First-principles data

[r2SCAN on HSE06 geometries] baddeleyite (ZrO2), Os substitutional on Zr (Os(Zr)), charge +2, spin 1, about C1 symmetry, nucleus: O with 1 Os at 1.93 Å and 2 Zr at 2.19 to 2.21 Å, 1.93 Å from the atom with the most spin: quadrupole coupling eQVzz/h of ¹⁷O = -5.88 MHz, net spin on the atom (in its Voronoi cell) = 0.188 electrons
[r2SCAN on HSE06 geometries] theta-Al2O3, H–H defect pair (H(i)–H(i)), charge +1, spin 1/2, about C1 symmetry, nucleus: O with 3 Al at 1.74 to 1.83 Å, 2.46 Å from the atom with the most spin (remark: this charge is never the stable one): quadrupole coupling eQVzz/h of ¹⁷O = 3.40 MHz, net spin on the atom (in its Voronoi cell) = 0.042 electrons
[r2SCAN on HSE06 geometries] alpha-quartz SiO2, S–Sn defect pair (S(O)–Sn(Si)), charge -1, spin 1/2, about C1 symmetry, nucleus: O with 1 Si at 1.57 Å and 1 Sn at 2.00 Å, 2.0 Å from the atom with the most spin: quadrupole coupling eQVzz/h of ¹⁷O = -4.78 MHz, net spin on the atom (in its Voronoi cell) = 0.008 electrons
[HSE06 hybrid DFT] monoclinic HfO2 (P21/c), Nb on Hf's site next to Y on Hf's site, charge -1, spin 1/2, about C1 symmetry, nucleus: O with 1 Nb at 2.02 Å and 2 Hf at 2.07 to 2.12 Å, 2.02 Å from the atom with the most spin (remark: the sign means little, as η is near 1): quadrupole coupling eQVzz/h of ¹⁷O = -1.59 MHz, field-gradient asymmetry η = 0.96
[r2SCAN on HSE06 geometries] ZrHfO4 (Pc, monoclinic), Sc–Ta defect pair (Sc(Hf)–Ta(Hf)), polar orthorhombic phase, Hf and Zr in alternate (001) planes, charge +1, spin 1/2, about C1 symmetry, nucleus: O with 2 Hf at 2.04 to 2.22 Å and 1 Zr at 2.15 Å, 2.56 Å from the atom with the most spin: quadrupole coupling eQVzz/h of ¹⁷O = 2.01 MHz, net spin on the atom (in its Voronoi cell) = 0.126 electrons
[r2SCAN on HSE06 geometries] HfSiO4 (I41/amd), Si on Hf's site next to a vacancy of O, charge +1, spin 1/2, about Cs symmetry, nucleus: O with 1 Si at 1.59 Å and 1 Hf at 2.00 Å, 3.51 Å from the atom with the most spin, mean of 2 alike (remark: this charge is never the stable one): quadrupole coupling eQVzz/h of ¹⁷O = -3.10 MHz, net spin on the atom (in its Voronoi cell) = 0.018 electrons
[r2SCAN on HSE06 geometries] MgO, Nb substitutional on Mg (Nb(Mg)), charge 0, spin 3/2, about Oh symmetry, nucleus: O with 5 Mg at 2.02 to 2.12 Å and 1 Nb at 2.21 Å, 2.21 Å from the atom with the most spin, mean of 6 alike: quadrupole coupling eQVzz/h of ¹⁷O = -0.60 MHz, net spin on the atom (in its Voronoi cell) = 0.105 electrons
[r2SCAN on HSE06 geometries] rutile TiO2 (P42/mnm, tetragonal), Mg–H defect pair (Mg(Ti)–H(i)), charge 0, spin 1/2, about C1 symmetry, nucleus: O with 3 Ti at 1.95 to 1.97 Å, 2.73 Å from the atom with the most spin (remark: this charge is never the stable one): quadrupole coupling eQVzz/h of ¹⁷O = 1.48 MHz, net spin on the atom (in its Voronoi cell) = 0.037 electrons
[r2SCAN on HSE06 geometries] zircon-type ZrSiO4, F–P defect pair (F(O)–P(Si)), charge +1, spin 1/2, about Cs symmetry, nucleus: O with 1 Si at 1.64 Å and 2 Zr at 2.15 to 2.29 Å, 2.79 Å from the atom with the most spin, mean of 2 alike (remark: this charge is never the stable one): quadrupole coupling eQVzz/h of ¹⁷O = -2.50 MHz, net spin on the atom (in its Voronoi cell) = 0.053 electrons
[r2SCAN on HSE06 geometries] cubic Y2O3, H–H defect pair (H(i)–H(i)), charge +1, spin 1/2, about C1 symmetry, nucleus: O with 4 Y at 2.26 to 2.33 Å and 1 H at 2.33 Å, 2.33 Å from the atom with the most spin (remark: this charge is never the stable one): quadrupole coupling eQVzz/h of ¹⁷O = -1.50 MHz, net spin on the atom (in its Voronoi cell) = 0.104 electrons
[r2SCAN on HSE06 geometries] bixbyite In2O3 (Ia-3), Tc on In's site, charge +1, spin 3/2, on the In site with 6 O at a mean 2.18 Å, about S6 symmetry, nucleus: O with 4 In at 2.15 to 2.20 Å, 4.51 Å from the atom with the most spin, mean of 6 alike: quadrupole coupling eQVzz/h of ¹⁷O = 1.11 MHz, net spin on the atom (in its Voronoi cell) = 0.002 electrons
[r2SCAN on HSE06 geometries] Si2N2O (Cmc21), Cr on Si's site, charge +1, spin 1/2, about C1 symmetry, nucleus: O with 1 Si at 1.65 Å and 1 Cr at 1.70 Å, 1.7 Å from the atom with the most spin: quadrupole coupling eQVzz/h of ¹⁷O = -3.78 MHz, net spin on the atom (in its Voronoi cell) = 0.013 electrons
[r2SCAN on HSE06 geometries] cassiterite (SnO2), Tc substitutional on Sn (Tc(Sn)), charge 0, spin 3/2, about D2h symmetry, nucleus: O with 1 Tc at 2.02 Å and 2 Sn at 2.07 Å, 2.02 Å from the atom with the most spin, mean of 4 alike: quadrupole coupling eQVzz/h of ¹⁷O = 5.92 MHz, net spin on the atom (in its Voronoi cell) = 0.086 electrons
[r2SCAN on HSE06 geometries] tetragonal TiSrO3, Cr substitutional on Ti (Cr(Ti)), charge -1, spin 3/2, about C1 symmetry, nucleus: O with 2 Ti at 1.89 to 2.03 Å and 3 Sr at 2.71 to 2.78 Å, 4.31 Å from the atom with the most spin, mean of 2 alike (remark: some of the distortion may be the host's own; its structure isn't quite that of the measured centre): quadrupole coupling eQVzz/h of ¹⁷O = -0.91 MHz, net spin on the atom (in its Voronoi cell) = 0.002 electrons